Crystal  Space group  Functional  Remark  Energy of formation [eV per atom]
CrAlS3  Cmc2_1  r²SCAN  doubtful: it includes the strain energy of another functional's geometry  -1.17